When Fe2Co3Al (space group No. 12) is calculated with DFT-r2SCAN, the magnetic moment is 1.72 μB per atom.